First-principles data

Task: estimate the r²SCAN result for a (100)-oriented Na₂TeO₄ surface (Pbcn).
Answer: surface energy per unit area 0.6 J/m2

Q: What does r²SCAN give for the (010) surface of Sc23MoSe24S24 (P1)?
A: The surface energy per unit area is 0.3 J/m2.

Q: What does r²SCAN give for a (131)-oriented LiNi₅O₆ surface (C2/m)?
A: The surface energy per unit area is 1.0 J/m2.

Q: What does r2SCAN+rVV10 give for a (10-11)-oriented YO surface (R-3m)?
A: The surface energy per unit area is 1.2 J/m2.

Q: What does GGA-PBEsol give for a (001)-oriented NaSr₄O₄F surface (I4/m)?
A: The surface energy per unit area is 0.5 J/m2.

Q: What does r²SCAN give for a (010)-oriented NaSi₆N₄ surface (Cc)?
A: The surface energy per unit area is 1.3 J/m2.

Task: estimate the r²SCAN result for a (011)-oriented TlIn₁₈Sb₅S₃₆ surface (Pm) (remark: perhaps lowered by a distortion).
Answer: surface energy per unit area 0.3 J/m2

Q: What does r2SCAN+rVV10 give for a (331)-oriented Os₂VGe surface (Fm-3m)?
A: The surface energy per unit area is 2.3 J/m2.

Q: What does r²SCAN give for a (223)-oriented Y₂PtSi₆ surface (Cmce)?
A: The surface energy per unit area is 1.4 J/m2.

Task: estimate the r2SCAN+U+rVV10 result for a (11-1)-oriented surface of Cu₃O₂(O₂) (P2₁/c).
Answer: surface energy per unit area 1.2 J/m2

Q: What does r²SCAN give for a (010)-oriented MnFe₃N₄ surface (Pmc2₁)?
A: The surface energy per unit area is 1.4 J/m2.

Q: What does r²SCAN give for a (100)-oriented Zr₈ZnAl₅ surface (Cmmm)?
A: The surface energy per unit area is 1.9 J/m2.

Q: What does r²SCAN give for a (110)-oriented K₁₀NaLa₉H₂O₁₈ surface (C2/m)?
A: The surface energy per unit area is 0.7 J/m2.

Q: What does r²SCAN give for a (110)-oriented BaCa₂Zn₃Te₂O₁₂ surface (I4₁/acd)?
A: The surface energy per unit area is 1.8 J/m2.

Q: What does r2SCAN+rVV10 give for the (10-14) surface of MgCdS2 (R-3m)?
A: The surface energy per unit area is 0.6 J/m2.

Q: What does r²SCAN give for a (112)-oriented Y₂ThNi₂ surface (Immm) (nonmagnetic calculation)?
A: The surface energy per unit area is 1.2 J/m2.

Task: estimate the r²SCAN result for the (001) surface of K3HgInS4 (P212121).
Answer: surface energy per unit area 0.2 J/m2

Task: estimate the r²SCAN result for a (112)-oriented Zn₂BPN₄ surface (I-4).
Answer: surface energy per unit area 2.0 J/m2

Task: estimate the r²SCAN result for a (001)-oriented CsLa₃SnTe₃ surface (P2₁/m).
Answer: surface energy per unit area 0.3 J/m2

Task: estimate the r2SCAN+rVV10 result for the (20-1) surface of Ag2In2Te3S (C2).
Answer: surface energy per unit area 0.4 J/m2

Q: What does r²SCAN give for a (100)-oriented InAl₄N₅ surface (P2₁)?
A: The surface energy per unit area is 2.3 J/m2.

Task: estimate the GGA-PBEsol result for the (011) surface of Sr2NiBi (Pnma).
Answer: surface energy per unit area 0.6 J/m2

Task: estimate the r²SCAN result for the (11-22) surface of Ti3O (P312).
Answer: surface energy per unit area 2.1 J/m2

Task: estimate the r2SCAN+rVV10 result for a (110)-oriented YAu₂ surface (I4/mmm).
Answer: surface energy per unit area 1.2 J/m2

Task: estimate the r²SCAN result for a (112)-oriented TiSi₂O₆ surface (C2/c).
Answer: surface energy per unit area 1.2 J/m2

Task: estimate the r²SCAN result for a (0001)-oriented La₂Co₅Ga₂ surface (R-3m).
Answer: surface energy per unit area 1.0 J/m2

Q: What does r²SCAN give for a (10-14)-oriented LaScO₃ surface (R3c)?
A: The surface energy per unit area is 1.4 J/m2.

Task: estimate the r²SCAN result for the (221) surface of RaTaO3 (Pm-3m).
Answer: surface energy per unit area 1.2 J/m2

Q: What does r²SCAN give for the (001) surface of V3Ni9Cu3Zn (P21/m) (no spin)?
A: The surface energy per unit area is 1.4 J/m2.

Task: estimate the r2SCAN+rVV10 result for a (010)-oriented Cs₂BiInS₄ surface (P2/c).
Answer: surface energy per unit area 0.3 J/m2

Task: estimate the r²SCAN result for the (111) surface of Rh2TaIn (I4/mmm).
Answer: surface energy per unit area 2.0 J/m2

Task: estimate the r2SCAN+rVV10 result for a (001)-oriented Ag₂HgGeSe₃S surface (Cm) (remark: may be polar).
Answer: surface energy per unit area 0.8 J/m2